DFT results

trigonal Sc₂(BO₃)F₃ (P321) was studied in hybrid DFT (HSE06), where its calculated band-gap energy equals 7.01 eV.